Formula; Case; Theory; Perpendicular kinetic energy E⊥ of S at 96.49 fs [eV]; Perpendicular kinetic energy E⊥ of S at 133.91 fs [eV]
(110) surface of copper, initially bare, with 8.4 sulfur atoms added per square nanometer; recoil ejection of S from the surface, outward normal impulse on an outermost sulfur atom bound to the surface via 4 copper neighbors, recoil energy 6.292 eV, one trajectory in a 0.72 nm² simulation cell at 0 K; r2SCAN molecular dynamics; 0.52; 0.27